Calculated properties

When the surface reaction of adsorbed MoF5 with adsorbed Si, giving adsorbed MoF4 and SiF, on the mixed Mo/Si-terminated (110) face of tetragonal MoSi2 is calculated with rev-vdW-DF2 (remark: a much lower path may exist), the d(Mo–F) at the transition state for the bond being cleaved is 1.99 angstrom, the F-Si bond length in the transition state (forming bond) is 2.37 angstrom, the abs(ν_imag) at the TS, rigid slab is 87 cm-1, the net charge on the adsorbate at the saddle point (Bader partitioning) is -1.20 e and the ZPE(TS) − ZPE(reactant state) is -0.02 eV. We ran rev-vdW-DF2 on the reaction MoF* → Mo* + F* on Si-terminated Mo3Si(110) precovered with 14.8 Si per nm² (1.35 nm² cell) (remark: the layer has a lower arrangement that the search missed; the barrier may be too high, as the path starts above the reactants' lowest state; the saddle has no imaginary mode on a rigid slab; the surface itself rearranges; a lower path, on which other bonds change too, may exist) and found that its d(Mo–F) at the transition state for the bond being cleaved is 2.87 angstrom, its net charge on the adsorbate at the saddle point (Bader partitioning) is -0.78 e and its ZPE(TS) − ZPE(reactant state) is -0.01 eV.